Relaxed structures from a DFT study of interstitial N near the interface of amorphous Al2O3 on amorphous InGaZn4O7

They can include metastable forms and reference structures, such as a clean host or a free molecule. Learned potentials proposed many of the starting structures, and made any amorphous part.

A periodic cell (Al52Ga11In11NO155Zn44, charge +2, net moment 1 μB), relaxed in r2SCAN:
274
Lattice="11 0 0 0 11 0 0 0 25.5228" pbc="T T T"
O 2.195 0.314 0.032
Al 3.633 1.348 0.049
Zn 3.588 4.378 0.053
Zn 0.557 1.319 0.16
O 5.531 3.892 0.172
O 8.572 7.757 0.194
Zn 2.328 6.907 0.284
Al 10.688 4.582 0.352
Zn 10.541 7.901 0.422
Zn 5.101 8.645 0.383
Ga 6.663 0.505 0.508
O 7.014 9.734 0.597
In 7.565 5.83 0.653
O 3.217 8.814 0.782
Zn 8.626 2.324 1.399
O 2.998 5.593 1.448
O 6.02 7.21 1.461
O 3.968 1.869 1.712
O 10.425 1.555 1.813
O 7.756 4 2.049
O 6.894 1.367 2.12
O 0.845 7.611 2.099
In 7.747 8.466 2.13
O 10.836 4.476 2.151
In 5.712 3.187 2.254
Zn 4.466 6.507 2.381
Zn 1.34 5.722 2.543
O 8.694 6.625 2.612
Zn 2.35 8.866 2.58
Zn 10.691 10.89 2.74
Ga 3.045 0.94 3.026
O 9.533 9.367 2.988
O 1.661 10.658 3.032
Zn 0.313 2.77 3.15
O 4.848 4.845 3.321
Zn 10.451 7.647 3.498
In 8.921 4.807 3.628
O 3.788 7.902 3.616
O 6.962 9.641 3.676
Zn 6.316 0.624 3.84
O 2.139 2.399 3.8
O 4.39 10.975 3.83
O 5.536 2.467 4.365
O 1.919 5.469 4.434
Zn 5.252 8.967 4.382
In 3.375 3.848 4.629
Ga 8.669 10.01 4.626
O 10.16 3.341 4.703
O 10.29 0.174 4.787
Zn 5.726 5.725 4.812
O 0.909 8.374 4.844
Zn 1.075 10.323 5.05
O 9.918 6.315 5.055
Zn 2.59 7.301 5.053
O 7.543 4.99 5.277
O 7.699 0.449 5.409
O 6.346 7.372 5.508
Zn 4.284 0.5 5.707
In 0.338 4.818 5.715
Zn 9.414 1.554 5.909
Ga 8.115 6.845 5.898
O 8.885 8.658 5.865
In 6.427 3.223 6.144
O 4.624 4.613 6.07
O 2.425 0.168 6.173
O 5.109 9.751 6.171
O 1.772 3.514 6.578
In 10.749 7.954 6.57
O 3.258 7.732 6.821
Zn 1.467 1.585 6.939
Zn 6.644 10.761 6.936
O 5.393 1.432 7.052
O 8.185 2.465 7.14
Zn 5.309 8.114 7.141
O 0.548 6.145 7.405
Zn 2.754 9.581 7.447
O 10.66 1.458 7.563
O 0.763 9.4 7.591
O 8.69 6.832 7.73
Zn 4.649 5.068 7.949
O 6.238 4.017 8.195
Zn 2.293 6.792 8.185
Ga 1.893 3.757 8.423
O 5.582 6.722 8.423
O 6.725 9.578 8.472
Zn 4.19 1.173 8.565
Zn 9.697 2.86 8.552
Zn 0.011 10.823 8.625
O 2.489 2.056 8.838
Zn 6.957 2.311 8.756
Zn 7.28 5.607 8.827
Zn 10.203 5.72 8.896
O 3.844 10.272 8.934
O 3.03 5.061 8.995
In 8.386 8.479 9.106
O 8.76 4.459 9.347
O 0.343 3.979 9.366
O 9.472 10.145 9.685
O 5.649 1.42 9.926
O 2.363 7.66 9.853
O 8.519 2.03 10.047
Zn 5.549 7.529 10.141
Zn 5.681 10.305 10.1
O 10.364 7.144 10.216
O 1.122 10.925 10.243
O 7.473 7.094 10.392
In 2.807 9.564 10.678
Ga 8.531 0.37 10.818
In 2.092 1.638 10.958
Zn 3.069 4.888 10.994
Ga 1.016 7.249 11.013
Ga 8.386 3.646 11.093
Zn 0.294 4.364 11.338
O 4.707 5.968 11.317
O 4.758 8.815 11.258
Ga 5.375 2.495 11.393
O 3.635 3.119 11.42
O 6.575 3.928 11.397
Zn 10.748 9.965 11.409
O 7.127 10.415 11.398
Zn 8.916 6.975 11.732
O 3.445 0.258 11.807
O 9.525 4.937 11.846
O 1.612 5.739 11.998
O 1.175 8.784 12.009
O 0.683 2.652 12.118
O 9.747 0.416 12.183
N 5.124 6.126 12.492
O 9.418 8.671 12.629
O 8.422 2.614 12.89
Zn 6.786 5.098 12.981
O 5.589 1.624 13.107
Ga 10.166 1.978 13.134
Zn 4.816 8.111 13.082
Zn 7.809 9.671 13.053
Al 4.089 0.527 13.396
O 8.11 6.289 13.662
Zn 0.035 8.595 13.687
Zn 9.779 5.322 13.796
O 3.052 7.554 13.847
Zn 1.564 2.711 14.132
Al 2.049 6.084 14.052
O 6.466 8.438 14.129
Ga 7.118 2.25 14.153
Zn 4.336 3.224 14.155
O 2.756 4.431 14.202
O 0.263 6.692 14.216
O 3.167 1.651 14.278
O 4.281 9.968 14.315
O 0.212 1.236 14.392
O 10.555 3.721 14.386
O 6.243 3.956 14.432
O 7.231 10.806 14.6
O 1.272 9.632 14.815
Al 7.632 7.366 15.019
Al 2.878 8.916 14.958
Al 5.849 9.848 15.293
Al 0.396 0.001 15.546
O 7.874 1.923 15.822
O 9.137 7.808 15.866
Al 8.187 0.216 16.03
O 4.359 5.678 16.014
O 1.84 6.021 15.967
O 9.741 10.41 15.952
Al 10.779 3.771 16.118
Al 5.929 4.783 16.104
Al 0.197 6.741 16.058
O 4.575 3.238 16.191
Al 2.966 4.439 16.156
O 6.79 6.415 16.2
O 1.513 3.254 16.256
O 5.352 0.174 16.573
O 10.149 5.419 16.589
O 3.23 8.424 16.595
O 6.487 8.949 16.699
O 7.429 4.199 17.03
Al 9.781 8.976 17.003
O 0.925 0.539 17.054
O 0.387 8.214 17.077
Al 4.853 1.792 17.154
O 9.88 2.888 17.279
Al 3.549 6.491 17.426
Al 1.636 1.999 17.543
Al 7.987 2.564 17.57
Al 8.627 5.367 17.588
O 7.771 0.05 17.761
Al 6.454 7.471 17.792
Al 1.97 8.666 17.849
O 3.067 4.74 17.937
O 3.299 1.534 17.962
Al 6.125 10.269 18.012
O 6.189 2.36 18.222
O 5.069 6.534 18.429
O 7.828 6.622 18.553
O 2.464 7.208 18.637
O 9.507 9.449 18.687
O 1.122 2.942 18.94
O 2.247 10.053 18.853
O 8.806 1.93 19.136
Al 10.233 3.085 19.137
O 9.219 4.598 19.137
O 5.965 8.82 19.063
O 5.124 0.158 19.343
Al 8.972 0.165 19.275
Al 3.357 0.355 19.281
Al 2.528 4.186 19.503
Al 5.772 3.112 19.747
O 3.967 3.115 20.115
O 6.486 4.708 20.073
O 1.154 5.301 20.076
Al 5.214 5.939 20.091
Al 10.022 8.518 20.084
Al 8.201 5.639 20.175
O 0.75 8.416 20.152
O 10.698 0.266 20.278
Al 2.04 6.966 20.342
Al 1.205 10.151 20.437
O 9.343 7.013 20.486
O 3.59 5.588 20.646
Al 5.046 8.655 20.577
O 7.773 10.804 20.573
O 2.466 0.434 20.812
Al 6.13 0.358 20.898
O 10.561 3.038 20.971
O 3.317 8.349 20.987
O 5.93 2.085 21.174
O 5.869 7.173 21.196
Al 0.59 4.38 21.44
Al 10.764 1.436 21.693
O 9.548 9.201 21.669
O 5.305 9.992 21.672
Al 4.273 2.64 21.863
O 8.384 5.561 22.046
O 2.203 3.771 22.066
O 1.84 6.641 22.15
Al 9.038 7.307 22.21
Al 8.42 10.488 22.246
O 0.973 10.071 22.375
O 9.248 1.134 22.536
Al 3.302 5.348 22.521
Al 2.369 0.324 22.6
O 3.979 1.156 22.792
O 4.726 4.097 22.826
Al 2.977 8.086 22.754
O 6.846 0.33 22.999
O 1.082 1.614 22.97
O 10.804 4.825 22.982
O 7.641 7.952 23.019
Al 5.981 7.236 23.091
O 4.217 6.849 23.175
Al 8.973 4.584 23.349
O 10.438 7.503 23.308
O 7.565 3.392 23.404
Al 10.628 9.323 23.387
Al 5.08 10.571 23.399
Al 7.907 1.672 23.548
O 3.271 9.855 23.51
Al 0.817 6.362 23.662
Al 1.657 3.27 23.788
O 8.975 9.957 23.918
Al 6.054 4.228 24.002
O 2.304 5.108 24.114
O 5.769 8.879 24.11
O 6.534 5.896 24.226
O 1.931 7.882 24.226
Al 7.714 8.895 24.568
O 3.03 2.735 24.771
Al 2.13 9.572 25.026
O 5.062 0.412 25.101
O 0.405 3.165 25.12
O 9.081 4.742 25.135
O 0.306 9.561 25.107
O 8.028 1.484 25.275
O 0.366 6.144 25.444

A periodic cell (Al52Ga11In11NO155Zn44, charge +3), relaxed in r2SCAN:
274
Lattice="11 0 0 0 11 0 0 0 25.5228" pbc="T T T"
Al 3.622 1.387 0.036
Zn 3.555 4.403 0.061
Zn 0.55 1.363 0.187
O 5.51 3.904 0.179
O 8.563 7.765 0.19
Al 10.671 4.6 0.37
Zn 2.239 6.985 0.395
Zn 5.09 8.672 0.405
Ga 6.649 0.511 0.523
Zn 10.512 7.916 0.467
O 6.995 9.738 0.599
In 7.561 5.827 0.677
O 3.206 8.861 0.797
Zn 8.626 2.321 1.416
O 2.987 5.606 1.447
O 6.017 7.209 1.432
O 3.937 1.905 1.699
O 10.425 1.565 1.827
O 6.883 1.374 2.13
O 7.76 3.991 2.062
O 0.884 7.6 2.091
In 7.744 8.45 2.133
O 10.84 4.477 2.164
In 5.709 3.191 2.261
Zn 4.473 6.512 2.363
Zn 1.355 5.695 2.583
O 8.716 6.609 2.591
Zn 2.373 8.885 2.63
Zn 10.692 10.889 2.752
Ga 3.056 0.952 3.027
O 9.543 9.349 2.967
O 1.669 10.68 3.01
Zn 0.343 2.768 3.161
O 4.894 4.873 3.309
Zn 10.48 7.654 3.497
In 8.958 4.804 3.627
O 3.805 7.889 3.613
O 6.96 9.559 3.684
Zn 6.333 0.581 3.819
O 2.157 2.402 3.84
O 4.409 10.956 3.777
O 5.444 2.477 4.386
O 1.956 5.438 4.445
Zn 5.248 8.953 4.422
In 3.455 3.838 4.618
Ga 8.678 9.987 4.62
O 10.206 3.346 4.715
O 10.313 0.142 4.782
Zn 5.761 5.76 4.807
O 0.972 8.373 4.81
Zn 1.107 10.333 5.048
O 9.971 6.311 5.055
Zn 2.638 7.256 5.058
O 7.685 0.42 5.338
O 7.578 4.993 5.263
Zn 4.33 0.565 5.633
O 6.388 7.376 5.569
In 0.383 4.816 5.741
Zn 9.437 1.579 5.835
Ga 8.161 6.838 5.905
O 8.943 8.638 5.869
O 2.466 0.232 6.132
In 6.456 3.239 6.133
O 4.666 4.655 6.065
O 4.992 9.737 6.202
In 10.819 7.956 6.544
O 1.83 3.585 6.674
Zn 1.524 1.675 6.846
O 3.324 7.634 6.816
Zn 6.64 10.733 6.842
O 5.439 1.425 7.029
O 8.212 2.444 7.103
Zn 5.386 8.089 7.208
Zn 2.943 9.565 7.279
O 0.573 6.149 7.446
O 10.749 1.471 7.528
O 0.923 9.347 7.546
O 8.698 6.78 7.745
Zn 4.684 5.102 7.93
O 6.23 3.97 8.204
Zn 2.343 6.801 8.205
O 6.763 9.544 8.359
Zn 4.222 1.131 8.502
Zn 9.714 2.817 8.454
Ga 1.97 3.809 8.522
O 5.623 6.714 8.55
Zn 0.119 10.804 8.452
Zn 6.957 2.223 8.654
Zn 7.3 5.547 8.757
O 2.624 2.126 8.915
Zn 10.254 5.681 8.903
O 3.864 10.251 8.894
O 3.132 5.098 9.103
In 8.299 8.389 9.11
O 8.813 4.4 9.263
O 0.429 3.978 9.482
O 9.557 10.03 9.527
O 5.709 1.296 9.871
O 2.378 7.625 9.904
O 8.609 1.933 10.035
Zn 5.662 10.134 9.959
O 1.175 10.943 10.134
O 10.358 7.022 10.335
Zn 5.553 7.211 10.409
O 7.541 6.993 10.472
Ga 8.535 0.21 10.596
In 2.843 9.542 10.617
In 2.127 1.665 10.911
Ga 8.415 3.607 10.933
Ga 1.038 7.16 11.017
Zn 3.516 5.115 11.063
Zn 10.852 9.928 11.113
O 4.767 8.795 11.21
O 7.219 10.143 11.177
Ga 5.431 2.375 11.304
O 6.637 3.779 11.328
Zn 0.373 4.289 11.446
O 3.765 3.19 11.603
O 3.332 0.236 11.802
Zn 8.952 6.729 11.776
O 9.539 4.761 11.857
O 1.714 5.684 12.027
O 4.926 6.086 11.979
O 1 8.718 11.983
O 9.604 0.02 12.149
O 0.621 2.461 12.134
Zn 6.378 5.121 12.766
O 5.617 1.376 12.933
Ga 10.137 1.58 12.939
Zn 7.724 9.705 12.949
O 8.535 2.516 13.024
Zn 4.822 7.887 12.961
Al 4.042 0.551 13.347
O 9.078 8.227 13.257
Zn 4.162 3.372 13.707
O 7.884 5.874 13.741
O 3.028 7.691 13.739
Zn 10.982 8.512 13.666
Zn 9.201 4.468 13.778
Al 2.115 6.167 13.785
Ga 7.077 1.911 14.036
O 6.465 8.406 14.123
O 3.13 1.785 14.158
Zn 1.383 2.582 14.188
O 6.188 3.646 14.217
O 4.25 10.058 14.289
O 10.859 3.972 14.448
O 2.948 4.705 14.416
O 0.571 6.8 14.434
O 10.903 1.277 14.522
Al 7.998 7.464 14.514
O 1.143 9.776 14.597
O 7.179 10.845 14.572
Al 2.764 9.094 14.817
N 5.11 6.472 15.25
Al 5.759 9.822 15.266
Al 0.226 10.935 15.549
O 7.814 1.923 15.854
Al 6.229 4.14 15.927
O 4.231 6.956 15.923
O 9.586 10.248 15.926
O 6.058 5.942 15.993
Al 8.104 0.203 16.079
O 8.743 7.562 16.126
O 4.599 3.383 16.202
Al 10.881 3.879 16.167
Al 2.925 4.317 16.247
Al 0.553 6.716 16.189
O 1.558 3.181 16.29
O 2.134 5.997 16.413
O 5.376 0.279 16.544
O 2.973 8.968 16.509
O 7.766 4.314 16.765
O 10.405 5.507 16.755
O 6.204 8.917 16.754
O 0.827 0.462 17.042
Al 9.625 8.832 17.016
O 0.309 8.253 17.057
Al 4.835 1.853 17.169
O 9.999 2.906 17.262
Al 8.154 2.671 17.514
Al 8.781 5.577 17.53
Al 1.555 1.908 17.575
Al 3.389 6.422 17.724
Al 1.876 8.911 17.824
O 7.708 10.992 17.79
O 3.266 1.559 17.927
O 3.284 4.654 18.032
Al 6.339 7.655 18.027
Al 6.024 10.352 18.02
O 6.239 2.595 18.095
O 4.979 6.642 18.534
O 7.7 6.632 18.458
O 2.385 7.429 18.672
O 9.468 9.448 18.68
O 1.145 2.939 18.956
O 2.197 10.184 18.961
O 8.831 1.948 19.061
Al 10.26 3.13 19.141
O 9.185 4.637 19.071
O 5.932 8.963 19.184
Al 8.952 0.175 19.269
O 5.123 0.333 19.328
Al 3.335 0.485 19.364
Al 2.563 4.16 19.614
Al 5.791 3.131 19.727
O 1.147 5.351 20.032
O 3.986 3.045 20.138
O 6.474 4.739 20.065
Al 9.976 8.57 20.104
Al 8.165 5.632 20.163
Al 5.197 5.95 20.166
O 0.694 8.484 20.222
O 10.662 0.313 20.295
Al 1.945 7.073 20.374
O 9.233 7.07 20.426
Al 1.172 10.224 20.516
O 3.576 5.558 20.647
O 7.779 10.849 20.582
Al 4.989 8.681 20.661
Al 6.149 0.396 20.937
O 2.438 0.526 20.89
O 10.534 3.101 20.955
O 3.274 8.365 21.03
O 5.997 2.135 21.17
O 5.849 7.205 21.222
Al 0.559 4.46 21.433
Al 10.744 1.498 21.708
O 9.508 9.223 21.681
O 5.253 10.06 21.67
Al 4.343 2.635 21.892
O 2.164 3.823 22.008
O 8.394 5.568 22.015
O 1.809 6.654 22.153
Al 9.01 7.33 22.197
Al 8.423 10.532 22.263
O 0.931 10.138 22.422
Al 3.269 5.354 22.53
O 9.235 1.182 22.55
Al 2.347 0.381 22.673
O 4 1.177 22.823
O 4.72 4.117 22.82
Al 2.961 8.092 22.802
O 6.832 0.36 22.982
O 1.057 1.684 22.974
O 10.778 4.85 22.985
O 7.626 7.955 23.035
Al 5.966 7.247 23.135
O 4.201 6.846 23.173
O 10.426 7.52 23.279
O 7.542 3.418 23.408
Al 8.948 4.613 23.361
Al 10.608 9.338 23.424
Al 5.057 10.589 23.422
O 3.25 9.868 23.518
Al 7.889 1.703 23.566
Al 0.8 6.382 23.688
Al 1.63 3.314 23.78
O 8.956 9.984 23.929
Al 6.034 4.244 24.024
O 2.266 5.113 24.095
O 5.742 8.897 24.105
O 6.535 5.903 24.227
O 1.919 7.884 24.253
Al 7.705 8.906 24.581
O 3.024 2.77 24.74
Al 2.112 9.592 25.043
O 5.049 0.428 25.113
O 0.399 3.197 25.13
O 9.067 4.751 25.142
O 0.289 9.557 25.135
O 8.005 1.497 25.285
O 2.174 0.358 25.475
O 0.332 6.165 25.451

A periodic cell (Al52Ga11In11NO155Zn44, charge +3), relaxed in r2SCAN:
274
Lattice="11 0 0 0 11 0 0 0 25.5228" pbc="T T T"
O 2.208 0.313 0.039
Al 3.645 1.347 0.048
Zn 3.607 4.362 0.066
Zn 0.568 1.319 0.159
O 5.547 3.89 0.169
Zn 2.392 6.867 0.212
O 8.586 7.762 0.201
Al 10.699 4.587 0.347
Zn 10.56 7.902 0.426
Zn 5.113 8.651 0.382
Ga 6.673 0.506 0.51
O 7.021 9.734 0.6
In 7.575 5.836 0.651
O 3.225 8.799 0.771
Zn 8.637 2.327 1.391
O 3.009 5.595 1.445
O 6.026 7.213 1.462
O 3.978 1.874 1.711
O 10.433 1.557 1.811
O 7.765 4.001 2.042
O 6.908 1.362 2.125
O 10.84 4.481 2.147
O 0.825 7.623 2.112
In 7.748 8.469 2.135
In 5.73 3.182 2.247
Zn 4.471 6.515 2.377
Zn 1.337 5.742 2.515
O 8.691 6.628 2.623
Zn 2.342 8.86 2.553
Zn 10.673 10.894 2.738
Ga 3.051 0.943 3.017
O 9.522 9.372 3.014
O 1.662 10.663 3.017
Zn 0.32 2.778 3.143
O 4.854 4.841 3.307
Zn 10.44 7.648 3.501
In 8.926 4.805 3.621
O 3.781 7.909 3.609
O 6.953 9.638 3.685
O 2.143 2.395 3.807
O 4.393 10.987 3.841
Zn 6.33 0.628 3.852
O 5.56 2.47 4.364
O 1.911 5.472 4.419
Zn 5.229 8.995 4.366
In 3.375 3.861 4.606
O 10.165 3.351 4.698
Ga 8.661 10.005 4.65
O 10.285 0.178 4.798
Zn 5.746 5.712 4.785
O 0.911 8.399 4.85
Zn 2.576 7.3 5.031
Zn 1.091 10.346 5.001
O 9.915 6.338 5.066
O 7.553 4.987 5.277
O 7.678 0.424 5.442
O 6.353 7.361 5.495
Zn 4.279 0.5 5.715
In 0.334 4.83 5.706
Zn 9.402 1.552 5.916
Ga 8.124 6.841 5.902
O 8.879 8.669 5.917
In 6.435 3.227 6.144
O 4.623 4.617 6.055
O 2.411 0.16 6.182
O 5.072 9.726 6.189
O 1.755 3.515 6.579
In 10.768 7.977 6.566
O 3.224 7.706 6.814
Zn 1.44 1.588 6.908
Zn 6.615 10.712 6.956
O 5.392 1.421 7.064
O 8.192 2.483 7.142
Zn 5.25 8.026 7.062
O 0.529 6.146 7.41
Zn 2.768 9.575 7.431
O 10.656 1.449 7.584
O 8.652 6.812 7.748
O 0.788 9.337 7.696
Zn 4.616 5.043 7.936
O 6.212 4.014 8.202
Zn 2.257 6.806 8.2
Ga 1.857 3.752 8.416
O 5.54 6.71 8.434
Zn 9.669 2.863 8.544
O 6.709 9.584 8.541
Zn 4.164 1.189 8.553
Zn 0.012 10.818 8.628
Zn 6.937 2.3 8.731
Zn 7.249 5.608 8.819
O 2.472 2.067 8.861
Zn 10.175 5.725 8.88
O 3.831 10.284 8.944
O 3.006 5.053 9.001
In 8.401 8.484 9.086
O 0.316 3.986 9.371
O 8.732 4.472 9.361
O 9.463 10.151 9.703
O 5.62 1.452 9.933
O 2.399 7.622 9.896
Zn 5.577 7.703 10.019
O 8.489 2.042 10.052
Zn 5.664 10.385 10.124
O 10.356 7.136 10.224
O 1.1 10.931 10.268
O 7.441 7.127 10.398
In 2.779 9.572 10.661
Ga 8.515 0.381 10.815
In 2.074 1.644 10.962
Zn 2.99 4.847 10.958
Ga 1.006 7.252 11.017
Ga 8.357 3.66 11.082
Zn 0.249 4.368 11.331
O 4.75 8.831 11.251
Ga 5.363 2.514 11.405
O 3.626 3.14 11.447
O 6.541 3.977 11.422
Zn 10.732 9.98 11.426
O 7.096 10.47 11.438
O 4.686 5.993 11.483
Zn 8.898 6.994 11.72
O 3.436 0.263 11.802
O 9.493 4.95 11.86
O 1.611 5.733 12
O 1.166 8.786 12.011
O 0.669 2.666 12.121
O 9.712 0.425 12.204
N 5.209 6.239 12.512
O 9.414 8.679 12.636
O 8.394 2.634 12.899
Zn 6.845 5.031 13.046
O 5.564 1.633 13.111
Ga 10.147 1.997 13.143
Zn 4.86 8.232 13.081
Zn 7.843 9.728 13.062
Al 4.074 0.528 13.391
O 8.093 6.305 13.664
Zn 0.032 8.602 13.691
Zn 9.784 5.338 13.798
O 3.093 7.535 13.82
Al 2.049 6.076 14.043
Zn 1.559 2.71 14.132
O 6.505 8.488 14.134
Ga 7.115 2.187 14.173
Zn 4.336 3.193 14.189
O 2.772 4.427 14.189
O 0.265 6.697 14.198
O 3.15 1.63 14.297
O 4.299 9.956 14.3
O 0.21 1.233 14.379
O 10.544 3.723 14.386
O 6.242 3.925 14.464
O 7.232 10.875 14.601
O 1.292 9.627 14.804
Al 7.642 7.391 15.036
Al 2.89 8.893 14.954
Al 5.868 9.882 15.311
Al 0.409 -0.001 15.535
O 7.906 1.941 15.839
O 1.835 6.021 15.941
O 9.17 7.801 15.857
O 9.751 10.402 15.938
Al 8.214 0.235 16.049
O 4.36 5.677 16.007
Al 0.191 6.751 16.048
Al 10.783 3.774 16.12
Al 5.939 4.788 16.124
O 4.569 3.241 16.21
O 1.518 3.256 16.247
Al 2.962 4.446 16.153
O 6.777 6.433 16.188
O 5.359 0.179 16.579
O 10.158 5.422 16.584
O 3.245 8.411 16.589
O 6.539 8.969 16.693
O 0.928 0.545 17.044
O 7.443 4.217 17.039
Al 9.795 8.978 17.006
O 0.403 8.22 17.068
Al 4.861 1.797 17.175
O 9.894 2.897 17.29
Al 3.571 6.501 17.429
Al 1.645 2.001 17.543
Al 8 2.578 17.585
Al 8.653 5.369 17.603
O 7.787 0.066 17.77
Al 6.47 7.479 17.792
O 3.065 4.755 17.93
Al 1.98 8.668 17.852
O 3.304 1.534 17.966
Al 6.147 10.283 18.028
O 6.202 2.374 18.226
O 5.091 6.524 18.421
O 7.849 6.635 18.543
O 2.481 7.21 18.636
O 9.518 9.457 18.685
O 2.26 10.061 18.843
O 1.137 2.951 18.936
O 5.957 8.821 19.048
O 8.819 1.941 19.146
Al 10.25 3.092 19.148
O 9.236 4.605 19.145
O 5.142 0.172 19.347
Al 8.99 0.175 19.288
Al 3.373 0.358 19.288
Al 2.544 4.195 19.509
Al 5.789 3.121 19.756
O 3.982 3.124 20.11
O 6.504 4.718 20.072
O 1.165 5.304 20.072
Al 5.228 5.945 20.093
O 0.76 8.422 20.137
Al 10.031 8.524 20.084
Al 8.212 5.646 20.183
O 10.709 0.274 20.275
Al 2.047 6.97 20.341
Al 1.214 10.155 20.438
O 9.351 7.021 20.486
O 3.601 5.594 20.64
Al 5.052 8.661 20.576
O 7.782 10.805 20.571
O 2.476 0.435 20.81
Al 6.145 0.369 20.919
O 10.582 3.043 20.974
O 3.32 8.355 20.979
O 5.942 2.098 21.18
O 5.878 7.183 21.192
Al 0.605 4.389 21.443
Al 10.776 1.44 21.698
O 9.56 9.208 21.668
O 5.309 9.996 21.67
Al 4.282 2.649 21.866
O 8.395 5.569 22.048
O 2.218 3.78 22.069
O 1.847 6.642 22.146
Al 9.046 7.315 22.211
Al 8.431 10.49 22.247
O 0.982 10.074 22.371
O 9.258 1.138 22.533
Al 3.314 5.356 22.523
Al 2.381 0.328 22.6
Al 2.981 8.098 22.747
O 3.991 1.161 22.788
O 4.738 4.108 22.823
O 6.852 0.338 22.985
O 1.095 1.618 22.971
O 10.816 4.832 22.983
O 7.65 7.959 23.019
Al 5.99 7.246 23.093
O 4.223 6.863 23.171
Al 8.983 4.589 23.349
O 10.443 7.51 23.308
O 7.577 3.398 23.402
Al 10.637 9.33 23.389
Al 5.088 10.572 23.401
Al 7.915 1.678 23.545
O 3.279 9.861 23.509
Al 0.816 6.37 23.656
Al 1.67 3.272 23.791
O 8.983 9.964 23.919
Al 6.067 4.234 23.999
O 2.324 5.119 24.119
O 5.78 8.886 24.109
O 6.539 5.904 24.227
O 1.931 7.892 24.212
Al 7.727 8.898 24.572
O 3.043 2.735 24.768
Al 2.138 9.573 25.026
O 5.074 0.413 25.1
O 0.418 3.167 25.119
O 9.093 4.75 25.133
O 0.314 9.569 25.108
O 8.031 1.485 25.271
O 0.386 6.148 25.444
